| Formula | Space group | Case | Method | Remark | Surface energy [J/m²] |
|---|---|---|---|---|---|
| CoFe3Ni(11-20) | No. 160 | 7.4 Å film | PBEsol | not the ground state | 2.69 |